| Formula | Symmetry | Theory | Remark | Formation energy from the elements [eV per atom] |
|---|---|---|---|---|
| HfTiOS | #164 | MACE-MPA-0 (machine-learned potential) | - | -1.89 |
| Y2NiZnSi2 | #25 | DFT-PBEsol | - | -0.77 |
| InAl4N2As3 | #160 | PBEsol+D3(BJ) | doubtful: it includes the strain energy of another functional's geometry | -0.33 |
| Na2AgNbO4 | #121 | DFT-PBEsol | - | -1.84 |
| NaLiCdO2 | C2/m | DFT-HSE06 | - | -1.36 |
| CsPbIrH6 | #156 | RPA@r2SCAN | - | -0.10 |
| InNbO4 (indium orthoniobate) | #119 | MACE-MPA-0+D3(BJ) (machine-learned potential) | - | -2.27 |
| Cs2RbSbF6 | R3 | DFT-PBEsol | - | -2.62 |
| RhCoPd2As2 | #115 | PET-OMat-S (machine-learned potential) | - | -0.36 |
| BaSr2Mg | Fm-3m | rev-vdW-DF2 | - | 0.02 |
| AgInSeTe | I212121 | DFT (LDA) | doubtful: it includes the strain energy of another functional's geometry | -0.24 |
| Hf4PtZn | Cmmm | DFT-HSE06 | - | -0.51 |
| ScKTe2 | #160 | revTPSS | doubtful: it includes the strain energy of another functional's geometry | -1.22 |
| InAl3N3As | #156 | WC | doubtful: it includes the strain energy of another functional's geometry | -0.57 |
| RbIrS2 | #166 | vdW-DF3-opt1 | - | -0.86 |
| Ba3GeSn2O9 | P-3m1 | DFT-r2SCAN | - | -2.42 |
| CdZn5Se6 | #160 | PET-OMat-S+D3(BJ) (machine-learned potential) | - | -0.63 |
| AuGaS2 | I-42d | DFT-r2SCAN | - | -0.46 |
| RbLaPbF6 | #143 | DFT-r2SCAN | - | -3.52 |
| Ba2LaRuO6 | R-3 | rSCAN | not the ground state; doubtful: it includes the strain energy of another functional's geometry | -2.69 |
| Sc6Pd3Li2Ag | #71 | DFT-r2SCAN | - | -0.50 |
| SnHg3ZnTe5 | #160 | DFT-PBEsol | - | -0.13 |
| MgLaSn2 | #123 | DFT-HSE06 | - | -0.60 |
| SrCaTi2O6 | R3 | DFT (LDA) | doubtful: it includes the strain energy of another functional's geometry | -3.49 |
| NbZrN | #129 | r2SCAN+SOC | - | -0.89 |
| NiAlSn | #216 | PET-OMat-S (machine-learned potential) | - | -0.35 |
| La4GePTe2 | P2/m | optPBE-vdW | - | -1.53 |
| Os4Si3Ge | #146 | MS-PBEl | - | -0.18 |
| MgCd2Ge3As6 | #5 | optB86b-vdW | doubtful: it includes the strain energy of another functional's geometry | -0.05 |
| Ta2VCrCo2 | #12 | optB88-vdW | doubtful: it includes the strain energy of another functional's geometry | -0.20 |
| CuSiAsO | #160 | DFT-r2SCAN | - | -0.69 |
| HgBeZn2S4 | #160 | r2SCAN+SOC | doubtful: it includes the strain energy of another functional's geometry | -0.80 |